First-principles data

Within DFT-HSE06, the In2Y6N(1 1 1) surface in Fm-3m, #225 (5.5-Å-thick slab) is found to have a work function of 3.76 eV. Within BEEF-vdW, the InMgCa(1 0 0) surface in P4/nmm, #129 (13.3-Å-thick slab) is found to have a work function of 3.48 eV. the InSc4GeC2(11-20) surface in P-6m2, #187 (4.9-Å-thick slab) was studied in HSE12+SOC (remark: doubtful), where its work function equals 3.09 eV. Within DFT-r2SCAN, a (100) slab of SnPd2Ca (~8 Å thick, indexed on the ordered crystal's axes, outermost Sn replaced by Pb) is found to have a work function of 3.38 eV. Within vdW-DF3-opt2, the (110) surface of Sc3Ir2Sn in P4/mmm (8.8 Å film) is found to have a work function of 4.06 eV. Within WC, the (110) surface of Mg5Hf3 in P4/mmm (8.8 Å film) is found to have a work function of 3.09 eV. Within rVV10, the fcc neptunium dihydride(1 1 1) surface (8.9-Å-thick slab) (remark: not the ground state) is found to have a work function of 3.43 eV. the Ti2CO(1 1 0) surface in I41/amd, #141 (4.5-Å-thick slab) was studied in vdW-DF2, where its work function equals 3.31 eV. Within DFT-HSE06, the In2PdIrMg4(11-20) surface in P-6m2, #187 (9.2-Å-thick slab) is found to have a work function of 4.03 eV. Within DFT-r2SCAN, the AlMoSb(1 0 0) surface in I4mm, #107 (6.9-Å-thick slab) is found to have a work function of 4.35 eV. the VMnYSi2(1 0 0) surface in I-4m2, #119 (5.7-Å-thick slab) was studied in DFT-r2SCAN (remark: doubtful), where its work function equals 4.10 eV. Within DFT-r2SCAN, the AlZn2Cu(1 0 0) surface in Pmmn, #59 (4.3-Å-thick slab) (remark: doubtful) is found to have a work function of 4.49 eV. the Al2ZnLa4(10-11) surface in R-3m, #166 (13.4-Å-thick slab) was studied in DFT-HSE06, where its work function equals 3.00 eV. the IrTe5(0 1 0) surface in C2/m, #12 (6.1-Å-thick slab) was studied in MS1, where its work function equals 4.81 eV. Within DFT-r2SCAN, the NiIr8(1 0 0) surface in I4/mmm, #139 (8.1-Å-thick slab) is found to have a work function of 4.85 eV. the Cu5NiPt2(11-20) surface in R3m, #160 (3.9-Å-thick slab) was studied in DFT-PBEsol, where its work function equals 4.83 eV. Within PBEsol+SOC, the Pt4CoFe5(1 1 0) surface in Pmmm, #47 (4.3-Å-thick slab) is found to have a work function of 4.91 eV. Within HISS, the V2TiC2(0 1 0) surface in Immm, #71 (8.0-Å-thick slab) is found to have a work function of 4.04 eV. the Cu4Pt2La3(0 0 1) surface in C2/m, #12 (8.0-Å-thick slab) was studied in WC, where its work function equals 3.00 eV. The (10-10) surface of Ni2Cu7 in P-31m (7.5 Å film) was studied in DFT (LDA), where its work function equals 4.71 eV. the AlFeMnV(1 1 0) surface in F-43m, #216 (4.0-Å-thick slab) was studied in DFT-r2SCAN (remark: doubtful), where its work function equals 4.50 eV. Within DFT-PBEsol, the Ti6O(1 0 0) surface in Cmmm, #65 (8.8-Å-thick slab) is found to have a work function of 4.23 eV. The (110) surface of Mg3RhCu2 in P4/mmm (8.9 Å film) was studied in DFT-HSE06, where its work function equals 3.97 eV. The (010) surface of Ca6Zn5Ga in Cmmm (7.6 Å film) was studied in DFT-HSE06, where its work function equals 3.07 eV. A (100) slab of AlZnZr2 (~11 Å thick ({110} of the parent tetragonal lattice)) was studied in DFT-r2SCAN, where its work function equals 3.84 eV. the Mn2TaGe(1 1 0) surface in Fm-3m, #225 (4.2-Å-thick slab) was studied in DFT-r2SCAN, where its work function equals 4.35 eV. the Ir3Si(1 0 1) surface in I4/mcm, #140 (6.6-Å-thick slab) was studied in mBEEF, where its work function equals 5.29 eV. Within DFT-r2SCAN, the Pt6Rh2Ru(1 0 0) surface in C2/m, #12 (8.2-Å-thick slab) is found to have a work function of 5.14 eV. the NiCoRu2(11-20) surface in R-3m, #166 (6.5-Å-thick slab) was studied in DFT-HSE06 (remark: doubtful), where its work function equals 4.33 eV. A (10-10) film of Y3NiIn5 (about 13 Å thick (on the ordered crystal's own axes), with Cd for the outermost In) was studied in HISS, where its work function equals 3.46 eV. the SnPt5(1 0 0) surface in C2/m, #12 (8.3-Å-thick slab) was studied in DFT-HSE06, where its work function equals 5.08 eV. A (110) slab of InSrBa (with a thickness of about 14 Å) was studied in DFT-r2SCAN, where its work function equals 2.76 eV.